Computed values

At the DFT (r2SCAN) level, hexagonal La-Ni-In compound La6NiIn2 in P-62m shows a n(La 5d) per atom summed over filled states of 2.2, an occupied La 5d band centre relative to EF of -1.26 eV, a n(La 4f) per atom summed over filled states of 0.1, an occupied La 4f band centre relative to EF of -0.97 eV, a n(Ni 3d) per atom summed over filled states of 8.8 and an occupied Ni 3d band centre relative to EF of -2.10 eV.
At the r²SCAN+rVV10 level, triclinic C16H14CdN6S4 in P-1 shows an energy above the convex hull of 215 meV/atom, an E_coh per atom of 4.85 eV atom⁻¹ and a density of 1.75 g/cm^3.
At the r²SCAN+rVV10 level, Cs2AgAcCl6 in Fm-3m shows an electron effective mass m* of 0.39 m0.
According to r²SCAN+rVV10 shifted to the HSE06 gap, rhombohedral KSeTbTe in R3m has a refractive index for 589 nm light polarised normal to the c axis of 2.74 and a refractive index nc at 589 nm of 2.46.